[PBEsol on HSE06 geometries] alpha-quartz SiO2 (P3221), C on Si's site next to F on O's site, charge 0, spin 1/2, about C1 symmetry, nucleus: O with 2 Si at 1.61 Å, 3.76 Å from the atom with the most spin: isotropic ¹⁷O hyperfine coupling a = -8.09 MHz, axial ¹⁷O hyperfine coupling b (A∥ = a + 2b) = -0.55 MHz, quadrupole coupling eQVzz/h of ¹⁷O = -5.29 MHz, net spin on the atom (in its Voronoi cell) = 0.005 electrons